ordered Sr4.5Ca0.5Si3 (No. 87) by r2SCAN => reflectivity at 450 nm 48 %, reflectivity at 550 nm 47 %, reflectivity at 633 nm 42 %, reflectivity at 650 nm 40 %
Co4InGe6 (I-42m) by r2SCAN => reflectivity at 450 nm 49 %, reflectivity at 550 nm 48 %, reflectivity at 633 nm 46 %, reflectivity at 650 nm 45 %
LaSc5Ru4 (No. 123) by r2SCAN => reflectivity at 450 nm 42 %, reflectivity at 550 nm 46 %, reflectivity at 633 nm 46 %, reflectivity at 650 nm 47 %
Zr2Ni6Al (No. 164) by r2SCAN => reflectivity at 450 nm 56 %, reflectivity at 550 nm 60 %, reflectivity at 633 nm 60 %, reflectivity at 650 nm 61 %
Ru (No. 194) by r2SCAN => reflectivity at 450 nm 76 %, reflectivity at 550 nm 73 %, reflectivity at 633 nm 75 %, reflectivity at 650 nm 75 %
Sc5MgGa4 (No. 123) by r2SCAN => reflectivity at 450 nm 56 %, reflectivity at 550 nm 59 %, reflectivity at 633 nm 59 %, reflectivity at 650 nm 60 %
LiCu3MnS4 (No. 215) by r2SCAN => reflectivity at 450 nm 26 %, reflectivity at 550 nm 19 %, reflectivity at 633 nm 14 %, reflectivity at 650 nm 14 %
Sc3Ru (Cmcm) by r2SCAN => reflectivity at 450 nm 52 %, reflectivity at 550 nm 51 %, reflectivity at 633 nm 54 %, reflectivity at 650 nm 55 %
Ni3IrGe4 (No. 6) by r2SCAN => reflectivity at 450 nm 49 %, reflectivity at 550 nm 51 %, reflectivity at 633 nm 53 %, reflectivity at 650 nm 53 %
IrZn6 (No. 225) by r2SCAN => reflectivity at 450 nm 45 %, reflectivity at 550 nm 43 %, reflectivity at 633 nm 39 %, reflectivity at 650 nm 37 %
Sc5Si6 (No. 65) by r2SCAN => reflectivity at 450 nm 46 %, reflectivity at 550 nm 50 %, reflectivity at 633 nm 53 %, reflectivity at 650 nm 53 %
V4CoIr4 (I4/mmm) by r2SCAN => reflectivity at 450 nm 65 %, reflectivity at 550 nm 66 %, reflectivity at 633 nm 63 %, reflectivity at 650 nm 63 %
HfZr2N (No. 71) by r2SCAN => reflectivity at 450 nm 49 %, reflectivity at 550 nm 53 %, reflectivity at 633 nm 55 %, reflectivity at 650 nm 55 %
LiGd2Ru (Fm-3m) by r2SCAN => reflectivity at 450 nm 43 %, reflectivity at 550 nm 48 %, reflectivity at 633 nm 50 %, reflectivity at 650 nm 51 %
Au2AgAl (P4/mmm) by r2SCAN => reflectivity at 450 nm 76 %, reflectivity at 550 nm 83 %, reflectivity at 633 nm 81 %, reflectivity at 650 nm 80 %
CaY2 (No. 164) by r2SCAN => reflectivity at 450 nm 51 %, reflectivity at 550 nm 55 %, reflectivity at 633 nm 55 %, reflectivity at 650 nm 56 %